DFT results

cubic P1 Th1 (space group Fm-3m, cubic) | r²SCAN+rVV10 | net spin moment: 0.0 μB/atom
orthorhombic Cl1 I1 O2 Sc2 (space group Pmmn, orthorhombic) | HSE06+D3 | net spin moment: 0.0 μB/atom
BaSrTi2O6 (space group I4mm) | r²SCAN | net spin moment: 0.0 μB/atom
MgAl<sub>2</sub>O<sub>4</sub> spinel | PBEsol | net spin moment: 0.0 μB/atom
CaGeSi3O9 (space group P-6c2) | r²SCAN | net spin moment: 0.0 μB/atom
rhombohedral C1 Ir3 Mg2 Rh3 (space group R3m, rhombohedral) | r²SCAN | net spin moment: 0.0 μB/atom
rock salt TiC | r²SCAN | net spin moment: 0.0 μB/atom
wurtzite AlSb | r²SCAN+rVV10 | net spin moment: 0.0 μB/atom